formula; system; method; remark; ²H C_Q [MHz]; quadrupole asymmetry parameter η
amorphous Ga2O3; "H atom (neighbours Ga at 1.59 Å (which has 3 O); nearest O at 2.56 and 2.58 Å) at an O vacancy holding two H (charge 0; as two H on metals; the missing O was bonded to 3 Ga; nearest metals Ga at 1.9 Å, Ga at 2.2 Å, Ga at 2.6 Å, Ga at 2.7 Å and Ga at 2.9 Å)"; r2SCAN; "such values missed their lab check, which had only other elements; a learned potential made the glass"; 0.069; 0.05
non-crystalline In-Ga oxide of metal composition In:Ga = 1:2; "H atom (neighbours Ga at 1.72 Å (which has 4 O), Ga at 1.75 Å (4 O); nearest O at 2.48 and 2.54 Å) at an O vacancy holding one H (charge -1; as H on metal; the missing O was bonded to 1 In and 3 Ga; nearest metals Ga at 1.7 Å, Ga at 1.9 Å, Ga at 2.2 Å, In at 2.5 Å and Ga at 3.4 Å)"; r2SCAN; "such values missed their lab check, which had only other elements; a learned potential made the glass; it may ionize in a larger cell; metals trap two of the electrons, and in HSE06 such forms are almost never as stable as charge +1"; 0.082; 0.04
amorphous In-Ga-Zn oxide (In:Ga:Zn = 3:1:1); "H atom (of a hydroxyl; nearest O at 0.975 and 1.89 Å; its O has Zn at 1.97 Å (which has 4 O), In at 2.17 Å (6 O), In at 2.60 Å (6 O)) at interstitial H (charge -1; as a hydroxyl; nearest metals Zn at 2.4 Å, In at 2.6 Å, Ga at 2.6 Å, In at 2.7 Å and In at 2.9 Å)"; LAK on r2SCAN geometries; "such values missed their lab check, which had only other elements; a learned potential made the glass; metals trap two of the electrons, and in HSE06 such forms are almost never as stable as charge +1; includes a lasting rearrangement of the glass"; 0.260; 0.04
non-crystalline Ga-Zn oxide of metal composition Ga:Zn = 5:1; "H atom (neighbours Ga at 1.60 Å (which has 4 O); nearest O at 2.42 and 2.57 Å; H at 1.53 Å) at two interstitial H from a split H2 (charge 0; as one H on metal and a hydroxyl; the metals nearest to either H are Ga at 1.6 Å, Ga at 2.4 Å, Ga at 2.5 Å, Zn at 2.8 Å and Ga at 3.0 Å)"; LAK on r2SCAN geometries; "such values missed their lab check, which had only other elements; a learned potential made the glass"; 0.068; 0.13
amorphous In-Zn oxide (In:Zn = 5:1); "H atom (neighbours Zn at 1.76 Å (which has 4 O), In at 2.01 Å (4 O); nearest O at 2.63 and 2.80 Å) at interstitial H (charge -1; as H on metal; nearest metals Zn at 1.8 Å, In at 2.0 Å, In at 3.3 Å, In at 3.3 Å and In at 3.4 Å)"; r2SCAN; "such values missed their lab check, which had only other elements; a learned potential made the glass; usually not the lowest form at this charge"; 0.047; 0.30
amorphous In-Ga oxide (In:Ga = 3:1); "H atom (neighbours In at 1.72 Å (which has 5 O); nearest O at 2.52 and 2.56 Å) at an O vacancy holding one H (charge -1; as H on metal; the missing O was bonded to 3 In and 1 Ga; nearest metals Ga at 1.7 Å, In at 1.9 Å, In at 2.4 Å, In at 2.5 Å and In at 3.6 Å)"; HSE06 on r2SCAN geometries; "such values missed their lab check, which had only other elements; a learned potential made the glass; it may ionize in a larger cell; metals trap two of the electrons, and in HSE06 such forms are almost never as stable as charge +1"; 0.065; 0.04
non-crystalline Ga-Zn oxide of metal composition Ga:Zn = 1:2; "H atom (neighbours Ga at 1.59 Å (which has 4 O), Ga at 2.11 Å (4 O); nearest O at 2.52 and 2.62 Å) at an O vacancy holding two H (charge +2; as one H on metal and a hydroxyl; the missing O was bonded to 2 Ga and 1 Zn; nearest metals Ga at 1.9 Å, Ga at 1.9 Å, Ga at 2.9 Å, Zn at 3.0 Å and Zn at 3.3 Å)"; r2SCAN; "such values missed their lab check, which had only other elements; a learned potential made the glass"; 0.081; 0.05
non-crystalline Ga-Zn oxide of metal composition Ga:Zn = 2:1; "H atom (of a hydroxyl; nearest O at 0.974 and 1.95 Å; its O has Zn at 1.91 Å (which has 4 O), Ga at 2.03 Å (5 O)) at interstitial H (charge +1; as a hydroxyl; nearest metals Zn at 2.4 Å, Zn at 2.5 Å, Ga at 2.6 Å, Zn at 2.7 Å and Ga at 3.0 Å)"; HSE06 on r2SCAN geometries; "such values missed their lab check, which had only other elements; a learned potential made the glass; includes a lasting rearrangement of the glass"; 0.264; 0.06